r²SCAN run on Si: the Si(001) surface with 1 B, 2 P and 1 H added, structure 590a42 finished: energy from the start = -1.92 eV